Computed values

Task: estimate the r²SCAN+rVV10 result for N2 adsorbed on the clean α-Al2O3(0001) surface (0.73 intact molecules per nm²).
Answer: min. d(N–Al), adsorbate N to surface Al 2.12 Å and largest change in d(N–N) from the free to the adsorbed molecule -0.002 Å

Q: What does rev-vdW-DF2 give for Me-amd adsorbed on Al/Ni-terminated NiAl(110) precovered with 12.8 Al per nm² (0.94 nm² cell, Me-amd: N,N'-dimethylacetamidinate)?
A: The minimum bond length from adsorbed-species nitrogen to surface aluminum is 1.91 Å, the minimum bond length from adsorbed-species carbon to surface aluminum is 2.13 Å, the longest carbon-nitrogen bond length in the adsorbate is 1.51 Å and the length of the C–C bond in the adsorbed state is 1.51 Å.